First-principles data

O-covered Ir(111) (0.25 ML, fcc sites, 2×2), surface Ir atom (bonded to 9 Ir, and to Si of the adsorbate; 1.2 Å below the adsorbate-free surface's top heavy atom) beside intact adsorbed SiH2, coverage 0.98 per nm² by RPBE ΔSCF on r2SCAN+rVV10 geometries (remark: its lab check passed, but had no case like this; at best metastable, as a reacted form is lower; a bond of the surface opens) -> BE(Ir 4f7/2) relative to the Fermi edge with single-line experimental calibration 60.29 eV, E_B(Ir 4f7/2) − E_B(substrate Ir 4f7/2) -0.51 eV